First-principles data

conversion of surface-bound MoF5 and AlH3 into surface-bound AlH3F and MoF4 on Mo(110) | rev-vdW-DF2 (remark: this method missed its lab check; a reactant or product has no intact minimum; further bonds break past the saddle) | activation barrier from the separately adsorbed reactants 0.77 eV
the reaction NH3* + Cl* → NH2* + HCl* on Al-terminated Al3Ta(110) | rev-vdW-DF2 (remark: this method missed its lab check; a lower minimum lies just before the saddle) | activation barrier from the separately adsorbed reactants 1.35 eV
conversion of surface-bound Al(CH3)3Cl and RuCl3 into surface-bound Al(CH3)2Cl and Ru(CH3)Cl3 on Ru(0001) | RPBE//rev-vdW-DF2 (remark: a bond is so stretched that an adsorbate may be little more than its pieces; the barrier may be far too high, as the path may not begin at the reactant's lowest pose; the path may not begin at the reactant's pose; only an estimate, as no saddle converged) | activation barrier from the separately adsorbed reactants 1.34 eV
reaction Ir(CH2CHCHCH2)(Cp)* + O* → Ir(cyclo[CCHCHCHCH])(CH2CHCHCH2)* + OH* on Ir(111) | RPBE//rev-vdW-DF2 (remark: a lower path, on which other bonds change too, may exist) | activation barrier from the separately adsorbed reactants 0.71 eV
elementary step Mo(NH2)I2* + H* → Mo(NH2)I* + HI* on β-Mo2N(001) with mixed Mo/N termination | rev-vdW-DF2 (remark: this method missed its lab check; the program warned about an electronic state; the barrier may be far too high, as the path may not begin at the reactant's lowest pose; probably too high; only an estimate, as no saddle converged) | activation barrier from the separately adsorbed reactants 2.39 eV
reaction SiCH3* + H* → CH4* + Si* on Cu(111) | optB88-vdW//rev-vdW-DF2 (remark: the same calculation in rev-vdW-DF2 missed its lab check; only an estimate, as no saddle converged) | activation barrier from the separately adsorbed reactants 2.04 eV
the reaction NH* + O* → OH* + N* on Si-terminated Mo5Si3(110) | r²SCAN+rVV10//rev-vdW-DF2 (remark: the same calculation in rev-vdW-DF2 missed its lab check) | activation barrier from the separately adsorbed reactants 2.05 eV
reaction of adsorbed WCl with adsorbed H to give adsorbed W and adsorbed HCl on the (110) surface of tungsten | r²SCAN+rVV10//rev-vdW-DF2 (remark: the same calculation in rev-vdW-DF2 missed its lab check; only an estimate, as no saddle converged; the top lies below the separated reactants or products) | activation barrier from the separately adsorbed reactants 2.52 eV
the reaction CH3CHCO* + O* → CH2CHCO* + OH* on Co(0001) | RPBE//rev-vdW-DF2 | activation barrier from the separately adsorbed reactants 1.53 eV
conversion of PtCl2(CO)2* + SiI3* into PtCl(CO)2* + SiClI3* on the Si-terminated PtSi(011) slab (bulk cell with b < a < c) | optB88-vdW//rev-vdW-DF2 (remark: the same calculation in rev-vdW-DF2 missed its lab check; a pose with a barely broken bond is lower; the path may rise further; only an estimate, as no saddle converged; the top lies below the separated reactants or products) | activation barrier from the separately adsorbed reactants -0.24 eV
the reaction AlH(CH3)2* + TiCl4* → AlH(CH3)2Cl* + TiCl3* on Al-terminated Al3Ti(110) | optB88-vdW//rev-vdW-DF2 (remark: the same calculation in rev-vdW-DF2 missed its lab check; the program warned about an electronic state) | activation barrier from the separately adsorbed reactants 0.44 eV
reaction of adsorbed acac with adsorbed O to give adsorbed CH3C(O)CHC(CH2)O and OH on Rh(211), acac: acetylacetonate | r²SCAN+rVV10//rev-vdW-DF2 (remark: the same calculation in rev-vdW-DF2 missed its lab check; a lower path, on which other bonds change too, may exist; the barrier may be too low, as DFT didn't follow the whole path; the slab's lower magnetic state isn't used) | activation barrier from the separately adsorbed reactants 0.91 eV
reaction CH3NC(CH3)NCH* + O* → CH3NC(CH3)NC* + OH* on the Ni(111) surface | r²SCAN+rVV10//rev-vdW-DF2 (remark: the same calculation in rev-vdW-DF2 missed its lab check) | activation barrier from the separately adsorbed reactants 1.30 eV
the reaction Cu(C2H5)* + H* → Cu* + C2H6* on Al-terminated θ-CuAl2(001) | rev-vdW-DF2 (remark: this method missed its lab check; a lower minimum lies just before the saddle) | activation barrier from the separately adsorbed reactants 0.64 eV
the reaction WF2* + H* → WF* + HF* on Si-terminated tetragonal WSi2(112) | r²SCAN+rVV10//rev-vdW-DF2 (remark: the same calculation in rev-vdW-DF2 missed its lab check; the saddle is only one stage's, and another may be higher; DFT didn't follow the whole path) | activation barrier from the separately adsorbed reactants 1.34 eV
the reaction AlH(CH3)2* + RhCl3* → AlH(CH3)2Cl* + RhCl2* on Al/Rh-terminated RhAl(110) | optB88-vdW//rev-vdW-DF2 (remark: the same calculation in rev-vdW-DF2 missed its lab check; a bond is so stretched that an adsorbate may be little more than its pieces; the saddle is only one stage's, and another may be higher; DFT didn't follow the whole path) | activation barrier from the separately adsorbed reactants 0.10 eV